Q: What does r²SCAN+rVV10 give for GeC in P63/mmc (-3.6% uniaxial strain along [0001], other dimensions held) (remark: without LO-TO splitting)?
A: The highest zone-center phonon frequency is 870 cm⁻¹.